crystal & space group & system & functional & remark & result \\
\hline
nickel silicide NiSi$_{2}$ & Fm$\bar{3}$m, no. 225 & fluorite-type structure, in tension along [111], other stresses relaxed & DFT-PBEsol & - & true tensile stress (at 15% tensile strain) 19.0 GPa; true tensile stress (at 17.5% tensile strain) 20.7 GPa; true tensile stress (at 20% tensile strain) 22.4 GPa; true tensile stress (at 22.5% tensile strain) 24.0 GPa; true tensile stress (at 25% tensile strain) 25.1 GPa; true tensile stress (at 26.2% tensile strain) 25.2 GPa \\
pseudomorphic Ti on bare cubic TaN(100) & - & 1 monolayer & r2SCAN+rVV10 & depends on the slab's thickness, as the crystal is unstable; includes a change of the substrate itself; a soft, vacancy-free slab, unlike the real crystal & magnitude of the top layer's Hirshfeld spin moment per atom 0.47 μB \\
a Si vacancy with added 3 H near the interface of amorphous SiO2 on amorphous InGaZnO4 & - & 1.8 Å into the amorphous SiO2 from interface 1 & DFT (r2SCAN) & one site in one model; shallow levels aren't counted; includes a wider rearrangement of the stack & stable charge with the Fermi level at the VBM of amorphous InGaZnO4 3 e; stable charge with the Fermi level at the CBM of amorphous InGaZnO4 -1 e \\
the reaction Rh(CH2CHCH2)(CO)2* → Rh(CH2CHCH)(CO)2* + H* on Al/Rh-terminated RhAl(110) precovered with 2.0 CH3CH(CH2)CH3 per nm² & - & 1.01 nm² cell & harmonic transition-state theory on rev-vdW-DF2 & this method missed its lab check on clean surfaces' barriers; the layer rearranges into a higher form than its reference, and a lower one may exist; the barrier may be too high, as the path starts above the reactants' lowest state; may be too fast, as any rise to the separated fragments isn't counted & log10 of the forward rate constant in s⁻¹ (200 °C) 4.8; log10 of the forward rate constant in s⁻¹ (300 °C) 6.4; log10 of the forward rate constant in s⁻¹ (400 °C) 7.5 \\
reaction Al(EtCp)(CH3)* → Al(CH3)* + (EtCp)* on Al/Ru-terminated RuAl(110) & - & - & harmonic transition-state theory on r2SCAN+rVV10//rev-vdW-DF2 & the same calculation in rev-vdW-DF2 missed its lab check on barriers; an adsorbate's ring lies on the surface, and has nearly left its metal; the slab's lower magnetic state isn't used & log10 of the forward rate constant in s⁻¹ (200 °C) 12.0; log10 of the forward rate constant in s⁻¹ (300 °C) 12.1; log10 of the forward rate constant in s⁻¹ (400 °C) 12.2 \\
rutile GeO$_{2}$ & - & N-for-O substitution (N$_{O}$), net spin 1 μB at charge +4 and 0 μB at charge +3, in a metastable form at charge +3 & DFT (r2SCAN) & it has rearranged away from the named sites; the same atoms are lower as another defect; one charge is never the lowest (negative U); one charge would lose its carrier to a band; from an extrapolated curve; such barriers missed their lab check, and real ones can be far lower & classical capture barrier from the configuration-coordinate curves (electron capture at charge +4) 0.18 eV; Marcus capture barrier (electron capture at charge +4) 0.26 eV; Marcus capture barrier (hole capture at charge +3) 0.57 eV \\
non-crystalline Mo$_{36}$Si$_{24}$O$_{40}$ & - & melt-quenched & r2SCAN on PBEsol geometries & its elements have begun to separate, so it may depend on the cell's size; a learned potential made the glass & density of states at the Fermi level 0.31 states/(eV atom) \\
bare m-ZrO$_{2}$(001) & - & etch step *ZrF3 + HF(g) → *ZrF3-F + H (on 1 F) (HF splitting its H-F bond; once the site has reacted with 3 HF), 1.07 nm² cell & r2SCAN+rVV10 & not checked against measurements; other bonds change too; the product isn't quite the equation's; the surface is metastable, as it has a lower form & reverse barrier 0.42 eV \\
Na-doped CdTe (F-43m, 9.0×10²⁰ cm⁻³, 6.25% of Cd sites substituted) & - & periodic array of neutral dopants, at the undoped r2SCAN+rVV10 lattice, no spin-orbit coupling & TASK on r2SCAN geometries & the same calculation in HSE06 missed its lab check & rise of the absorption edge 0.484 eV; optical effective mass of the holes 0.726 m_e; unscreened plasma energy 1.31 eV \\
Cl-modified TiN(100) (N → 3 Cl, 1.4 per nm²), initially bare & - & recoil ejection of TiCl from the surface, kick along the outward normal to the group TiCl as a whole with ligands that it shared with its neighbours, which has 4 Ti-N and 3 Cl-Ti bonds to the surface and whose Ti lies 2.53 Å below the highest atom, 0.71 nm² cell at 0 K, one trajectory after a recoil of 9.946 eV, the departing fragment being the kicked atoms with any ligands that hung on them, less any that have broken away & r2SCAN molecular dynamics & - & magnetic moment within the departing fragment's atomic spheres (at 12.54 fs) 0.00 μB; magnetic moment within the departing fragment's atomic spheres (at 22.66 fs) 1.16 μB; magnetic moment within the departing fragment's atomic spheres (at 36.06 fs) 1.44 μB; magnetic moment within the departing fragment's atomic spheres (at 51.05 fs) 1.58 μB; magnetic moment within the departing fragment's atomic spheres (at 66.98 fs) 1.64 μB; magnetic moment within the departing fragment's atomic spheres (at 83.24 fs) 1.46 μB \\
SiH3SiHSiH3 adsorbed on Si-terminated tetragonal WSi2(112) precovered with 4.8 CH3 per nm² & - & 1.24 nm² cell & rev-vdW-DF2 & the layer rearranges into a higher form than its reference, and a lower one may exist & shortest bond from adsorbate Si to surface Si 2.38 Å; longest Si-H bond length within the adsorbate 1.51 Å; Si-Si bond length within the adsorbate 2.35 Å \\
gas-phase formation of BBr$_{2}$Cl and SiBr(CH$_{3}$)$_{3}$ from BBr$_{3}$ and SiCl(CH$_{3}$)$_{3}$ via ligand exchange & - & - & PW6B95-D3(BJ)//ωB97X-D3(BJ) & not checked against measurements & activation enthalpy at 298 K (from separated reactants, singlet path) 96.4 kJ/mol \\
amorphous phase of In-Ga-Zn-O with 3:2:1 cation stoichiometry & - & In atom (bonded to 5 O; 2.60 Å from the defect) at interstitial H (charge -1; as H on metal; nearest metals Zn at 1.7 Å, In at 1.8 Å, In at 2.6 Å, In at 3.3 Å and Ga at 3.7 Å) & HSE06 on r2SCAN geometries & such values missed their lab check, which had only other elements; a learned potential made the glass; usually not the lowest form at this charge & quadrupole coupling C_Q of ¹¹⁵In 293 MHz \\
the aqueous cleavage of the Si-O bond of SiF3-OSi(OSiH3)3 (a cluster model of SiO2) by H3PO4 & - & 3 further explicit waters, etchant at 1 mol/L, associative path & PBE0-D3(BJ)/SMD//B3LYP-D4 & this method missed its lab check & Gibbs energy of the first intermediate relative to the separated reactants (adduct, 25 °C) 3.2 kJ/mol \\
AlCl3* on Al-terminated Ni2Al3(10-11) & - & - & detailed balance with unit sticking on optB88-vdW//rev-vdW-DF2 & the same calculation in rev-vdW-DF2 missed its lab check on binding energies & log10 of the desorption rate constant in s⁻¹ (200 °C) -11.0; log10 of the desorption rate constant in s⁻¹ (300 °C) -6.3; log10 of the desorption rate constant in s⁻¹ (400 °C) -3.0 \\
ferroelectric LiTaO$_{3}$ & - & Sc-for-Ta substitution (Sc$_{Ta}$) & hybrid DFT (HSE06) & this charge state isn't settled & distance from the Sc atom to its nearest neighbour, O (charge +4) 1.90 Å; displacement of the Sc atom from the lattice site (charge +4) 0.47 Å; distance from the Sc atom to its nearest neighbour, O (charge +3) 1.88 Å; displacement of the Sc atom from the lattice site (charge +3) 0.77 Å; distance from the Sc atom to its nearest neighbour, O (charge +1) 1.94 Å; displacement of the Sc atom from the lattice site (charge +1) 0.50 Å \\